Crystal & Space group & Method & ΔHf [eV atom⁻¹] & measured \\
\hline
Ir6Sn5B2 & P-62m & r2SCAN meta-GGA & -0.30 & - \\
Al1 Sb1 Te1 Zn1 & Pmm2 & r2SCAN+rVV10 & -0.34 & - \\
Cu5 Mn1 & C2/m & r2SCAN meta-GGA & 0.00 & - \\
Ba1 Cl1 O2 Sb1 & Cmcm & r2SCAN meta-GGA & -2.33 & - \\
Mo1 N2 Zn1 & P6₃mc & r2SCANh & -0.42 & - \\
B2 Mg1 O6 Sn1 & R3̄ & r2SCAN meta-GGA & -2.52 & - \\
La2 Mo1 O6 & P2₁2₁2₁ & r2SCAN meta-GGA & -3.14 & - \\
Gd3 In1 O6 & Ia3̄ & r2SCAN meta-GGA & -3.22 & - \\
In3 O6 V1 & R3 & r2SCAN+U & -2.04 & - \\
Li2BeI4 & I-4 & r2SCAN+rVV10 & -1.04 & - \\
Cd2TeS & P-4m2 & HSE06+D3 & -0.57 & - \\
Y2Ni7 & R-3m & r2SCAN meta-GGA & -0.34 & - \\
B2 CoSi & - & r2SCAN meta-GGA & -0.33 & CoSi (P213): formation enthalpy -100 kJ/mol (298 K) \\
NaRaP₃O₉·3H₂O & P1̄ & r2SCAN0 & -2.03 & - \\
Cu1 Hg1 Te2 & I4̄2d & r2SCAN meta-GGA & -0.12 & - \\
Cu2 Ga1 Sr1 & R3̄m & r2SCAN+rVV10 & -0.27 & - \\